* TlAuO$_{2}$ in Cmcm, #63: DFT-HSE06 calculated minimum direct band gap 2.69 eV
* LaIr$_{2}$B$_{2}$C in I4/mmm, #139: DFT-PBE E$_{f}$ -0.56 eV/atom
* CaBeAsI in P$\bar{3}$m1, #164: rev-vdW-DF2 calculated band gap 1.18 eV
* CuSb in P6$_{3}$/mmc, #194: DFT-PBEsol total magnetic moment per atom 0.00 μB/atom
* Hg$_{24}$Pb$_{17}$Se$_{11}$ in P4/mmm, #123: DFT-r2SCAN total magnetic moment per atom 0.00 μB/atom
* Ti2TaIn in P4/mmm: DFT-r2SCAN density 8.90 g/cm³, ΔE vs. competing phases -1 meV per atom, cohesion energy 5.11 eV/atom, total DOS at the Fermi energy 0.85 per eV per atom
* AgBr in P$\bar{3}$m1, #164: DFT-r2SCAN largest principal effective mass of holes 2.63 m_e, splitting between the top two valence bands at the VBM 0.10 eV, minimum energy separation to the next conduction band for states near the CBM 2.85 eV, closest approach in energy of the top valence band to the next lower band around the VBM 0.00 eV, electron effective mass averaged in the layer plane from r2SCAN 0.35 m_e; vs measured: AgBr (Fm-3m): hole mass = 1.1 m_e (polaron mass, cyclotron resonance)
* Mo3O9·H2O in Cm: r²SCAN+rVV10 mean atomic volume 11.8 Å^3/atom
* K$_{2}$TlSbO$_{3}$ in Cm, #8: DFT-r2SCAN total magnetic moment per atom 0.00 μB/atom
* PdAu2Cl4 in I4/m: r²SCAN+rVV10 calculated E$_{P}$ at the smallest direct gap 0.15 eV
* TlVO$_{2}$F$_{2}$ in Pbcm, #57: DFT-r2SCAN total magnetic moment per atom 0.00 μB/atom
* LuMg$_{2}$Ga$_{2}$ in I4/mmm, #139, compare: mixture: DFT-PBE electronic band gap at the PBE level 0.00 eV